crystal, symmetry, theory, remark, ΔE_mix vs. C2 RbTaSCl4 and C2 RbTaSI4 [meV atom⁻¹]
RbTaSI3Cl, No. 1, DFT (PBEsol), doubtful: the cell and its end members may not have kept one structure, 9.010